{"compound": "Pt2BaAs2", "space_group": "I4/mmm, No. 139", "system": "substitutional P on the As site, 1/10 substitution", "method": "PBEsol", "average DOS within approximately ±0.4 eV of the Fermi level [states/eV per atom]": 0.471}
{"compound": "AuPtW (100)", "space_group": "P4/nmm, No. 129", "system": "t_film = 4.2 Å", "method": "r2SCAN+SOC", "surface energy γ [J/m²]": 2.27}
{"compound": "FeTlF6", "space_group": "R-3, No. 148", "system": "neutral F self-interstitial, 32-atom host supercell", "method": "evGW0@r2SCAN", "computed gap between the highest occupied and lowest unoccupied levels [eV]": 3.586}
{"compound": "PbCd3S4", "space_group": "Cm", "system": "N substituting for S (next to 3 Cd), 1 in 16", "method": "r2SCAN", "total spin moment per cell [Bohr magnetons]": 1, "maximum site-projected spin moment [Bohr magnetons]": 0.544}
{"compound": "stannite Cu2CdSnSe4", "space_group": "I-42m", "system": "Sc substituting for Sn, 1 in 4", "method": "SevenNet-l3i5 (machine-learned potential)", "ΔE_sub [eV]": -2.26}
{"compound": "Sr2Ag2NiO2Se2", "space_group": "I4/mmm", "method": "PBEsol+DMFT", "maximum long-time d-shell magnetic moment in the paramagnetic phase [Bohr magnetons]": 1.645, "largest instantaneous d-shell magnetic moment [Bohr magnetons]": 1.733}
{"compound": "GaNbF6", "space_group": "R-3, No. 148", "method": "HSE06", "computed widest gap in the density of states around EF [eV]": 4.119, "computed gap between the highest occupied and lowest unoccupied levels [eV]": 4.119}
{"compound": "MnSc3S6", "space_group": "R3, No. 146", "system": "substitutional Hf on the Sc site (site 1 of 3), 1/9 substitution", "method": "r2SCAN", "degree of spin polarisation around EF [%]": 98.40, "total spin moment per cell [Bohr magnetons]": 13, "maximum site-projected spin moment [Bohr magnetons]": 4.303}
{"compound": "TiCuGeSi", "space_group": "P4/nmm", "system": "neutral Si-on-Cu antisite, 32-atom cell", "method": "r2SCAN+SOC", "average DOS within approximately ±0.4 eV of the Fermi level [states/eV per atom]": 0.289}
{"compound": "WRh", "space_group": "P4/mmm", "method": "PET-OMAD-S (machine-learned potential)", "bulk modulus K [GPa]": 274}
{"compound": "Cu2C3S3", "space_group": "P-1, No. 2", "method": "PBEsol", "polycrystalline shear modulus in the Voigt-Reuss-Hill approximation [GPa]": 24.05, "E_VRH [GPa]": 63.71, "Poisson's ratio νH in the Hill approximation": 0.325}
{"compound": "Ga2TeSe", "space_group": "Pnma, No. 62", "system": "ultrathin sheet, 2 layers thick", "method": "r2SCAN+rVV10", "remark": "doubtful: the result may have an error that comes from the set-up or the analysis", "me* [mₑ]": 0.21}
{"compound": "Pd9MoMg2", "space_group": "P4/mmm, No. 123", "system": "substitutional In on the Mg site, 1/8 substitution", "method": "r2SCAN", "average DOS within approximately ±0.4 eV of the Fermi level [states/eV per atom]": 0.695}
{"compound": "AlCoTi (100)", "space_group": "I4mm, No. 107", "system": "t_film = 5.6 Å", "method": "EAM (force field)", "surface energy γ [J/m²]": 1.46}
{"compound": "Ni4PtHf", "space_group": "F-43m, No. 216", "system": "substitutional Au on the Ni site, 1/16 substitution", "method": "HSE06", "average DOS within approximately ±0.4 eV of the Fermi level [states/eV per atom]": 0.549}
{"compound": "SnIn2Au4Sb", "space_group": "I4/mmm, No. 139", "method": "r2SCAN+SOC", "average DOS within approximately ±0.4 eV of the Fermi level [states/eV per atom]": 0.392}